DFT results

## Ge(100)-(2×1), with one OH and one H on each dimer, and every OH on the same side of the row, after replacing 3.1 OH per nm² by Cl, reaction OH(surface) + 1/2 Cl2(g) → Cl(surface) + 1/2 O2(g) + 1/2 H2(g), 1.28 nm² cell
r²SCAN+rVV10 results
remark: this method missed its lab check on metals
mean reaction energy (from zero up to this coverage): 0.92 eV

## beta-gallium oxide (#12), Ca_Ga–In_Ga, charge +1, spin 1, on the Ga site with 6 O at a mean 2.00 Å and the Ga site with 6 O at a mean 2.00 Å, about C1 symmetry
HSE results
net spin on all the Ca atoms: 0.00 electrons
net spin on all the Ga atoms: -0.03 electrons
net spin on all the In atoms: 0.00 electrons
net spin on all the O atoms: 2.03 electrons